pair of neutral Ti and Y atoms in vacuum, lowest state found, impact parameter b = 0, vs. E$_{cm}$
functional: scalar-relativistic MP2
remark: not checked against measurements; less sure, as one determinant describes the pair poorly
distance of closest approach (at 1 eV): 2.017 Å

amorphous InGaZnO$_4$ (a-InGaZnO$_4$), In atom (with a share of the trapped electrons; neighbours O at 2.17, 2.19, 2.26, 2.30 and 2.31 Å; nearest metal In at 2.97 Å; 3.21 Å from the defect) at interstitial H (charge -1; as a hydroxyl; nearest metals Ga at 2.5 Å, Ga at 2.5 Å, Ga at 2.8 Å, Ga at 2.9 Å and In at 3.0 Å)
functional: HSE06 ΔSCF on r2SCAN geometries
remark: not checked against measurements; a learned potential made the glass; metals trap two of the electrons, and in HSE06 such forms are almost never as stable as charge +1; includes a lasting rearrangement of the glass; without the cell's charged background, about 0.2 eV higher per unit of positive charge
core-level In 3d binding-energy shift (relative to its element's mean in the defect-free film): -0.18 eV

amorphous phase of In-Ga-Zn-O with 3:1:2 cation stoichiometry, O atom (bonded to 1 In, 1 Ga and 2 Zn at 1.84 to 2.48 Å), no defects, quench #4
functional: HSE06 on r2SCAN geometries
remark: such values missed their lab check; a learned potential made the glass
quadrupole coupling C_Q of ¹⁷O: 4.36 MHz

one Ta atom on free-standing monolayer h-BN with a four-atom hole (one N and its three neighbours) whose 6 rim atoms are replaced by O, where it lands, in a periodic sheet of 68 atoms
functional: r2SCAN+rVV10
highest filled level relative to the vacuum (on the atom's side): -3.74 eV
lowest empty level relative to the vacuum (on the atom's side): -2.38 eV

N_O in amorphous In-Ga-Zn-O (In:Ga:Zn = 1:2:1), host O site (original neighbors: Ga 1.85 Å, Zn 1.94 Å, In 2.27 Å), Fermi level: CBM, references: 1/2 N$_2$, 1/2 O$_2$
functional: HISS
remark: a learned potential made the glass; not checked against measurements, and a related check on crystals missed; one site in one model
formation energy (charge +1): 6.68 eV
formation energy (charge -1): 3.67 eV

polar orthorhombic (Pca21) HfO2 with La on 6.25% of the cation sites and compensating vacancies on 1.56% of the O sites, (111) film at +2% biaxial strain, one quasi-random Hf30La2O63 cell, single domain, axis 1 the long one and 3 along the polarization as counted from fluorite
functional: PBEsol
remark: not checked against measurements
piezoelectric constant e33: -1.57 C/m²
piezoelectric constant e31: -2.87 C/m²
piezoelectric constant e32: -1.96 C/m²
piezoelectric constant e15: -0.51 C/m²
piezoelectric constant e24: 0.62 C/m²

CH$_2$NC(CH$_3$)NC on Ir(111)
functional: rev-vdW-DF2
shortest bond from adsorbate C to surface Ir: 1.99 Å
shortest bond from adsorbate N to surface Ir: 2.02 Å
longest C-N bond length within the adsorbate: 1.44 Å
C-C bond length within the adsorbate: 1.49 Å

wurtzite ZnO alloyed with Cd at 25% of the cation sites, (0001) thin film under -2% biaxial strain, one quasirandom Zn$_{36}$Cd$_{12}$O$_{48}$ supercell, monodomain state
functional: r2SCAN+rVV10
remark: not checked against measurements
elastic constant C11: 186 GPa
elastic constant C12: 129 GPa
elastic constant C13: 122 GPa
elastic constant C33: 224 GPa
elastic constant C44: 25 GPa

a-InZnO (In:Zn = 5:1), O atom (bonded to 3 In at 2.10 to 2.17 Å), no defects, quench #2
functional: r2SCAN with semicore states
remark: such values missed their lab check; a learned potential made the glass
quadrupole coupling C_Q of ¹⁷O: 6.02 MHz

initially bare Al(111), after adsorbing 7.3 N per nm², removal of one surface atom as Al(g), 0.83 nm² cell
functional: RPBE//r2SCAN+rVV10
remark: not checked against measurements; a rebuilt layer, which a real surface needn't reach; an upper bound
removal energy (at the easiest site found, with any ligands taken from the surface): 3.38 eV

the gas-phase reaction [GaCl2(NEt2)]2 → 2 GaCl2(NEt2)
functional: a collision-limit estimate on ωB97M-V//PBE0-D3(BJ)
remark: not checked against measurements
log10 of an upper bound on the high-pressure rate constant in s⁻¹ (200 °C): -5.4
log10 of an upper bound on the high-pressure rate constant in s⁻¹ (300 °C): -0.9
log10 of an upper bound on the high-pressure rate constant in s⁻¹ (400 °C): 2.3

OH-terminated bixbyite In$_2$O$_3$(111) with a bridging OH density of 3.4 nm⁻², surface O atom (bonded to 3 In, and to Hf of the adsorbate; 0.6 Å below the adsorbate-free surface's top heavy atom) beside the adsorbed product of the step O-H* + Hf(NEtMe)4 → O-Hf(NEtMe)3* + HNEtMe, θ = 0.56 nm⁻²
functional: HSE06 ΔSCF on r2SCAN+rVV10 geometries
remark: its lab check passed, but had no case like this; the product may have lower forms
core-level O 1s binding energy (from the vacuum level of the adsorbate-free surface, calibrated to one measured line): 533.69 eV
core-level O 1s binding-energy shift (relative to the substrate's own line): -0.14 eV

bare Ta(110) surface, ordered monolayer of the thiol C2H6S (R-SH → RS* + ½ H2, R = ethyl), areal density 5.21 nm⁻², 2-molecule supercell
functional: BEEF-vdW on rev-vdW-DF2 geometries
remark: this kind of calculation missed its lab check; such changes were mostly too negative
change in work function on coating: -2.37 eV

gas-phase dissociation GaMe2(OCH2CF3) → GaMe2 + OCH2CF3
functional: PBE0-D3(BJ)//ωB97X-D3(BJ)
remark: not checked against measurements
bond dissociation energy at 0 K: 4.10 eV

pair of neutral Co and Ni atoms in vacuum, lowest-energy state found, with respect to the isolated atoms
functional: scalar-relativistic CCSD(T)
remark: not checked against measurements
interaction energy (0.6 Å apart): 605.0 eV
interaction energy (0.7 Å apart): 336.5 eV
interaction energy (0.8 Å apart): 197.5 eV
interaction energy (0.9 Å apart): 119.0 eV
interaction energy (1.1 Å apart): 41.63 eV
interaction energy (1.2 Å apart): 24.58 eV

freestanding HfO$_2$ membrane with (001) faces and 3 cation layers, derived from the monoclinic P21/c polymorph, clean surface
functional: HSE06 on r2SCAN+rVV10 geometries
remark: not checked against measurements; it may have no barrier to the lower form; only metastable
surface energy (mean of both faces): 1.83 J/m2
energy relative to the bulk monoclinic (P21/c) phase: 1004.4 meV per cation
magnitude of the difference between its faces' vacuum levels: 0.23 eV

the aqueous cleavage of the Zr-N bond of Zr(OH)3-NH2 (a cluster model of the oxidised surface of a nitride of Zr) by HF with H3O⁺, 3 further explicit waters, etchant at 1 mol/L, its parts already together, a path on which the metal first binds the new group
functional: r2SCAN-D4/SMD//B3LYP-D4
remark: this method missed its lab check; includes the metal's uptake of water; the metal may hold too few waters
Gibbs energy of the reactant complex relative to the separated reactants (25 °C): -148.0 kJ/mol
Gibbs energy of the first transition state relative to the separated reactants (Zr-F forms, 25 °C): -104.6 kJ/mol
Gibbs energy of the intermediate relative to the separated reactants (with the bond whole and a new group other than water on the metal, 25 °C): -171.6 kJ/mol
Gibbs energy of the second transition state relative to the separated reactants (Zr-N breaks, 25 °C): -132.9 kJ/mol
Gibbs energy of the product complex relative to the separated reactants (25 °C): -183.5 kJ/mol

substitutional Mn at a site 4.2 Å below the Ru(0001) surface
functional: rev-vdW-DF2
height of Mn above the clean surface's top atoms: -4.19 Å
displacement of Mn from the lattice site: 0.00 Å
distance from Mn to the nearest Ru: 2.61 Å
Bader charge of Mn: 0.47 e
change in the slab's magnetic moment: 0.8 μB
largest displacement of a host atom: 0.04 Å

gaseous AlH(NH2)2, name: diamidohydridoaluminium
functional: r2SCAN-D4//ωB97X-D3(BJ)
remark: not checked against measurements
adiabatic ionization energy: 8.83 eV

zinc-blende GaAs (F-43m), vacancy of Ga, charge -1, spin 1, about C3v symmetry, nucleus: As with 3 Ga at 2.43 Å, 3.63 Å from the atom with the most spin
functional: PBEsol on HSE06 geometries
remark: probably depends on the cell's size; rough, as it's sensitive to the k-mesh; the isotropic part lacks core polarization; in a test radical the isotropic part was over 25% off the all-electron value
isotropic ⁷⁵As hyperfine coupling a: -3.88 MHz
axial ⁷⁵As hyperfine coupling b (A∥ = a + 2b): -2.00 MHz

Si, N–Ge complex (N$_{Si}$–Ge$_{Si}$), charge 0, spin 1/2, about C3v symmetry, nucleus: Si with 3 Si at 2.34 to 2.35 Å and 1 Ge at 2.37 Å, 2.37 Å from the atom with the most spin, mean of 3 alike
functional: HSE06
remark: sensitive to the k-mesh
net spin on the atom (in its Voronoi cell): 0.037 electrons
net s spin on the atom (in its PAW sphere): -0.001 electrons
net p spin on the atom (in its PAW sphere): 0.004 electrons
net d spin on the atom (in its PAW sphere): 0.005 electrons

an isolated pair of neutral Fe and Ni atoms, lowest electronic state found, spin-unrestricted
functional: scalar-relativistic r2SCAN
net number of unpaired spins (0.8 Å apart): 2
net number of unpaired spins (0.9 Å apart): 2
net number of unpaired spins (1 Å apart): 2
net number of unpaired spins (1.2 Å apart): 2
net number of unpaired spins (1.3 Å apart): 4
net number of unpaired spins (1.4 Å apart): 4

gaseous SeO2Br2, name: dibromodioxoselenium
functional: ωB97M-V//ωB97X-D3(BJ)
remark: not checked against measurements; unsure, as CCSD(T) disagrees
anion vertical detachment energy: 4.79 eV

a vacancy of S in free-standing monolayer 1T-SnS2
functional: dielectric-dependent range-separated hybrid r2SCAN
remark: such values missed their lab check
transition level above valence band (+2/+1): 1.53 eV
transition level below conduction band (+2/+1): 2.05 eV
transition level relative to the vacuum level (+2/+1): -6.49 eV
transition level above valence band (+1/0): 1.89 eV
transition level below conduction band (+1/0): 1.69 eV
transition level relative to the vacuum level (+1/0): -6.13 eV